At the SevenNet-l3i5+D3(BJ) (machine-learned potential) level, a Mn_Cd center (site 5 of 6) in Cd3S2Se (P3m1, no. 156) (1/18 substitution) shows a substitutional energy of 0.2 eV.
According to SevenNet-l3i5 (machine-learned potential), Zn substituting for Tl in BaMg2Tl (Fm-3m) (1 in 8) has a substitutional energy of 0.4 eV.
According to PBE, a Lu_Ba center in BaPbZr2O6 (Pmm2, no. 25) (1/4 substitution) has a substitutional energy of 1.4 eV.
According to PBEsol, a Zr_Ta center in K2TaNbO6 (P4/mmm, no. 123) (1/4 substitution) has a substitutional energy of 1.0 eV.
At the PBE level, a Hf_Ti center in TiNbCN (R3m, no. 160) (1/7 substitution) (remark: doubtful: it includes the strain energy of another functional's geometry) shows a substitutional energy of -0.1 eV.
At the PET-MAD-S 1.6 (machine-learned potential) level, In substituting for Ge (next to 2 Ge and 2 Si) in Ge2Si3 (P-1) (1 in 16) shows a substitutional energy of 0.7 eV.
At the MACE-MPA-0 (machine-learned potential) level, Zr substituting for Ti (next to 4 C and 2 N) in Ti2CN (P4/mmm) (1 in 16) shows a substitutional energy of 0.7 eV.
According to MACE-MPA-0+D3(BJ) (machine-learned potential), an I_Se center in 1T-SnSe2 (P-3m1, no. 164) (1/18 substitution) has a substitutional energy of -0.3 eV.
According to LDA, a Pt_Ir center in A15 Ti3Ir (1/8 substitution) (remark: doubtful: it includes the strain energy of another functional's geometry) has a substitutional energy of -0.4 eV.
According to PBEsol, a vanadium-for-Zr substitution in ZrTi5 (P-6m2, no. 187) (1/4 substitution) has a substitutional energy of 0.4 eV.
At the PBE level, a vanadium-for-Ti substitution in orthorhombic BaTiO3 (1/6 substitution) shows a substitutional energy of 2.4 eV.
At the vdW-DF-C09 level, a Br_S center in CuGaSSe (Cc, no. 9) (+0.75% biaxial strain in the (001) plane ({001} in the parent tetragonal cell), 1/8 doping) (remark: doubtful: it includes the strain energy of another functional's geometry) shows a substitutional energy of 1.4 eV.
At the PBEsol level, a Sn_As center (next to 1 Al and 3 Ga) in CuPt-ordered Ga0.5Al0.5As (R3m, no. 160) (1/14 substitution) shows a substitutional energy of 1.8 eV.
According to AM05, B substituting for Si (site 2 of 4) in Si3C2Ge (Pmm2) (1 in 12) (remark: doubtful: it includes the strain energy of another functional's geometry) has a substitutional energy of 0.3 eV.
According to r²SCAN, a Sn_Mg center (16-fold site) in Mg16ScAl12 (I-43m, no. 217) (1/16 substitution) has a substitutional energy of 0.3 eV.
According to PBE, a Zr_Hf center in HfTaNbC3 (P-3m1, no. 164) (1/6 substitution) has a substitutional energy of 0.2 eV.
According to PET-OMat-S (machine-learned potential), a Si_Ga center (site 2 of 2) in Ga2AlInO6 (R3, no. 146) (1/8 substitution) has a substitutional energy of -0.7 eV.
At the MACE-MPA-0 (machine-learned potential) level, a Se_Br center in B2 CsBr (1/16 substitution) shows a substitutional energy of 2.6 eV.
According to LDA, P substituting for Sn (next to 4 Sn) in SiSn (P3m1) (1 in 12) has a substitutional energy of -0.1 eV.
According to PBE, In substituting for Re in HgReO3 (Pm-3m) (1 in 8) (remark: doubtful) has a substitutional energy of 0.0 eV.
At the LAK level, a Ge_Si center in willemite-II Si3N4 (1/12 substitution) shows a substitutional energy of 2.4 eV.
According to SevenNet-0 (machine-learned potential), Bi substituting for Si in SiC (I-4m2) (under +0.5% of biaxial strain in the (001) plane, 1 in 16) has a substitutional energy of 5.0 eV.
According to PBE+D3(BJ), a S_Sb center in zinc-blende GaSb (F-43m, no. 216) (1/16 substitution) (remark: doubtful: it includes the strain energy of another functional's geometry) has a substitutional energy of -0.3 eV.
At the MACE-MPA-0 (machine-learned potential) level, Ni substituting for Al in SiAl2 (I4/mmm) (1 in 18) shows a substitutional energy of -1.0 eV.
According to r²SCAN, Si substituting for Sn in rutile SnO2 (P42/mnm) (1 in 8) (remark: doubtful: it includes the strain energy of another functional's geometry) has a substitutional energy of -1.6 eV.
At the SevenNet-0 (machine-learned potential) level, a N_O center (site 3 of 6) in Mg2CdZn3O6 (P3m1, no. 156) (1/18 substitution) shows a substitutional energy of 5.2 eV.
According to SevenNet-l3i5 (machine-learned potential), a Hf_V center in bcc V (1/32 substitution) has a substitutional energy of 0.5 eV.
According to PBE, a Se_N center in Ga4P3N (P-43m, no. 215) (1/4 substitution) has a substitutional energy of -1.4 eV.
According to MACE-MPA-0 (machine-learned potential), As substituting for Te in rock-salt PbTe (Fm-3m) (1 in 16) has a substitutional energy of 1.3 eV.
At the MACE-MPA-0 (machine-learned potential) level, a Mg_Zn center in InGaZnO4 (R3m, no. 160) (1/4 substitution) shows a substitutional energy of -2.5 eV.
At the PET-MAD-S 1.6 (machine-learned potential) level, a P_C center (site 3 of 4) in Si2CGe (P3m1, no. 156) (1/12 substitution) shows a substitutional energy of -0.5 eV.
At the rVV10 level, a Nb_Zr center (site 2 of 2) in ordered Hf0.25Zr0.75O2 (Amm2, no. 38) (1/6 substitution) (remark: doubtful: it includes the strain energy of another functional's geometry) shows a substitutional energy of 3.2 eV.